rev-vdW-DF2 with HSE06 band edges predicts that the Nb_Si defect in 3C-silicon carbide (with the pure elements as reservoirs) (remark: not checked against measurements) has an E_form (E_F at midgap) of 2.45 eV and a most stable charge state with the Fermi level at midgap of 1 e.